Experimentally, TiSi (Pnma) at ambient pressure has a band gap of 0 eV (metallic, no gap).
Task: estimate the WC result for titanium monosilicide in Cmmm, No. 65 (at a pressure of 7.5 GPa).
Answer: computed E_gap 0.0 eV

Q: What does PBE give for Li2PbMgP2O8 in P-3 (on the lattice of Li2BaMgP2O8)?
A: The computed E_gap is 4.7 eV.

Task: estimate the HSEsol result for Mg2SnSiO6 in R3, No. 146 ([0001] axis strained uniaxially by +1.2%).
Answer: computed E_gap 5.0 eV

Task: estimate the HSE06 result for PbSbAsO6 in P312, No. 149.
Answer: computed E_gap 3.2 eV

Task: estimate the HSE06 result for NaGaTe2 in I4/mcm, No. 140.
Answer: computed E_gap 0.8 eV

Q: What does MS2 give for In2AsP in P21/m, No. 11?
A: The computed E_gap is 0.4 eV.

Task: estimate the WC result for α-quartz BeF2 in P3121.
Answer: computed E_gap 8.5 eV

Q: What does HSE06 give for Ge7Si5 in Cm, No. 8?
A: The computed E_gap is 1.0 eV.